DFT results

| compound | space group | functional | remark | magnetic moment [μB per atom] |
|---|---|---|---|---|
| orthorhombic ordered InSe$_{0.5}$S$_{0.5}$ | Pmn2$_1$, No. 31 | r2SCAN+rVV10 | - | 0.00 |
| monoclinic SnKPS$_4$ | P2$_1$, No. 4 | r2SCAN | - | 0.00 |
| hexagonal NaCs$_2$Sb | P6$_3$/mmc, No. 194 | HSE06+D3 | - | 0.00 |
| rhombohedral CaSb$_2$Te$_4$ | R$\bar{3}$m, No. 166 | r2SCAN+rVV10 | - | 0.00 |
| Sc5Pd9ZnSn4 | I-4 | r2SCAN | - | 0.00 |
| triclinic Ag$_{32}$TlLi$_7$F$_{40}$ | P1, No. 1 | r2SCAN | - | 0.00 |
| Ba3CrNb32O56 | P1 | r2SCAN | the magnetic order is undecided | 0.04 |
| SrAl2Ge2 | P63/mmc | r2SCAN | - | 0.00 |
| cubic PbKOF | F$\bar{4}$3m, No. 216 | vdW-DF-cx | - | 0.00 |
| tetragonal SiB$_4$O$_8$ | I$\bar{4}$, No. 82 | HSE06 | - | 0.00 |
| ScGaO3 | R-3 | HSE06+D3 | - | 0.00 |
| tetragonal ordered SrGe$_{0.5}$Si$_{0.5}$P$_2$ | I$\bar{4}$, No. 82 | HSEsol | - | 0.00 |
| orthorhombic Be$_2$Ru$_2$Th | Fddd, No. 70 | r2SCAN | - | 0.00 |
| triclinic Ga$_{24}$In$_7$AgO$_{48}$ | P1, No. 1 | HSE06 | - | 0.00 |
| stannite SnZnAg$_2$Te$_4$ | - | r2SCAN+rVV10 | - | 0.00 |
| Nb8AlSb5 | I422 | r2SCAN | - | 0.00 |
| Li2Pd2Be | I4/mmm | r2SCAN | - | 0.00 |
| monoclinic CuLa$_3$O$_6$ | P2/m, No. 10 | r2SCAN+U | - | 0.00 |
| BiSb4(N2)(N3)11 | P1 | r2SCAN+rVV10 | - | 0.00 |
| BiGaO3 | R-3 | vdW-DF3-opt2 | - | 0.00 |
| monoclinic ordered Ga$_{0.5}$Al$_{0.5}$Te | Cm, No. 8 | r2SCAN+rVV10 | - | 0.00 |
| Al2GeO4 | Ama2 | r2SCAN | - | 0.00 |
| orthorhombic TaSc$_3$N$_4$ | Cmmm, No. 65 | r2SCAN | - | 0.00 |
| tetragonal Ru$_5$WZr$_2$B$_2$ | P4/mbm, No. 127 | r2SCAN | - | 0.00 |
| monoclinic Co$_2$GeSb$_3$ | Pm, No. 6 | r2SCAN | the magnetic order is undecided | 0.00 |
| cubic Al$_2$RhLi | Fm$\bar{3}$m, No. 225 | r2SCAN | - | 0.00 |
| BaMn2AsN | Cmcm | r2SCAN | - | 0.00 |
| trigonal Mg$_2$Tb$_3$B$_4$ | P$\bar{3}$m1, No. 164 | r2SCAN+rVV10 | 4f moments left out | 0.00 |
| PuMg7B16 | P6/mmm | r2SCAN | - | 0.00 |
| trigonal Al$_7$Ge$_{33}$ | P$\bar{3}$, No. 147 | r2SCAN | - | 0.00 |
| tetragonal Co$_2$O$_3$ | I4$_1$/amd, No. 141 | r2SCAN+U | - | 0.00 |
| hexagonal Al$_3$NiY$_3$Si$_2$ | P$\bar{6}$2m, No. 189 | r2SCAN | - | 0.00 |